Y3AlO6 (R3), +0.8% biaxial strain in the (0001) plane by PBEsol → lattice constant a 5.564 Å, lattice constant c 14.05 Å, density 5.153 g/cm³, mean distance to the nearest neighbour 2.039 Å, shortest distance from O to its first shell of neighbours 1.946 Å, longest distance from O to its first shell of neighbours 2.354 Å
trigonal InScO3 (#156), +1.2% equibiaxial strain in (11-20) by r2SCAN → lattice constant a 3.405 Å, lattice constant c 6.035 Å, density 5.762 g/cm³, mean distance to the nearest neighbour 2.122 Å, shortest distance from O to its first shell of neighbours 2.000 Å, longest distance from O to its first shell of neighbours 2.949 Å
tetragonal ordered Mg0.5Cd0.5Te (#115), uniaxial [001] strain of +2.4% by PBEsol → lattice constant a 4.539 Å, lattice constant c 6.591 Å, density 4.792 g/cm³, mean distance to the nearest neighbour 2.798 Å, shortest distance from Cd to its first shell of neighbours 2.818 Å, longest distance from Cd to its first shell of neighbours 2.818 Å
orthorhombic TiNbSi2 (#71), uniaxial [010] strain of -1.2% by PBEsol → lattice constant a 3.544 Å, lattice constant b 4.425 Å, lattice constant c 7.531 Å, density 5.539 g/cm³, mean distance to the nearest neighbour 2.574 Å, shortest distance from Nb to its first shell of neighbours 2.608 Å
MgZnAs2O7 (C2) by PBEsol → lattice constant a 10.39 Å, lattice constant b 8.626 Å, lattice constant c 6.388 Å, density 4.497 g/cm³, mean distance to the nearest neighbour 1.767 Å, β of the conventional cell 115.0 °
BiSbSTe2, two-dimensional (2D) nanosheet by PBE → lattice constant a 4.238 Å, mean distance to the nearest neighbour 2.951 Å, height between the outermost atoms 7.244 Å
MoSn2 (P6222), +1.6% biaxial strain in the (0001) plane by PBEsol → lattice constant a 5.261 Å, lattice constant c 7.339 Å, density 9.440 g/cm³, mean distance to the nearest neighbour 2.872 Å, shortest distance from Sn to its first shell of neighbours 2.872 Å, longest distance from Sn to its first shell of neighbours 3.097 Å
rhombohedral WS2, -1.5% equibiaxial strain in (0001) by PBE+D3(BJ) → lattice constant a 3.110 Å, lattice constant c 18.24 Å, density 8.086 g/cm³, mean distance to the nearest neighbour 2.398 Å, shortest distance from W to its first shell of neighbours 2.398 Å, longest distance from W to its first shell of neighbours 2.399 Å; vs measured: unstrained WS2 (3R, R3m): a = 3.16, c = 18.45 Å, density = 7.73 g/cm³
Mg2ZnO3 (P3m1), -0.8% biaxial strain in the (0001) plane by LDA → lattice constant a 3.213 Å, lattice constant c 15.31 Å, density 3.930 g/cm³, mean distance to the nearest neighbour 1.947 Å, shortest distance from O to its first shell of neighbours 1.937 Å, longest distance from O to its first shell of neighbours 1.966 Å
orthorhombic PrLaNi5Ga (#63) by PBE → lattice constant a 4.075 Å, lattice constant b 15.60 Å, lattice constant c 8.696 Å
WSSe, sheet by r2SCAN → lattice constant a 3.248 Å, lattice constant b 5.614 Å, mean distance to the nearest neighbour 2.448 Å, height between the outermost atoms 3.429 Å, shortest distance from S to its first shell of neighbours 2.403 Å, longest distance from S to its first shell of neighbours 2.409 Å
GaAlAsSb (R3m) by PBEsol → lattice constant a 4.169 Å, lattice constant c 20.48 Å, density 4.742 g/cm³, mean distance to the nearest neighbour 2.507 Å